First-principles data

At the rev-vdW-DF2 level, Sc4TaCd5 in P4/mmm shows a DOS within ~0.2 eV of EF of 0.978 states/eV per atom.
At the r2SCAN+D3(BJ) level, Cd₅PbS₃Se₃ in No. 156 (fixed Cd₅HgS₃Se₃ cell) shows an average electron effective mass of 0.24 m_e.